formula	symmetry	method	result
Li$_{2}$PdAs$_{2}$	#141	r2SCAN meta-GGA	r2SCAN superconducting gap anisotropy on the Fermi surface 68 %; coherence length ξ of the defect-free superconductor calculated with the r2SCAN functional 268 nm; clean-limit London penetration depth (r2SCAN) 68 nm; r2SCAN-calculated λ × mean-squared phonon energy 150 meV²; logarithmic average phonon frequency ω$_{log}$ in r2SCAN 10.7 meV
ErNb$_{3}$C$_{4}$	#13	r2SCAN meta-GGA	r2SCAN superconducting gap anisotropy on the Fermi surface 17 %; coherence length ξ of the defect-free superconductor calculated with the r2SCAN functional 22 nm; clean-limit London penetration depth (r2SCAN) 63 nm; r2SCAN-calculated λ × mean-squared phonon energy 1324 meV²; logarithmic average phonon frequency ω$_{log}$ in r2SCAN 22.4 meV; clean-limit depairing current density 114 MA/cm²